compound & symmetry & functional & total energy with respect to the P$\bar{4}$m2 configuration with 22% unlike-atom pairs [meV/atom] \\
\hline
orthorhombic Al$_{2}$PAs & Pmm2 & DFT (PBEsol) & 0.414 \\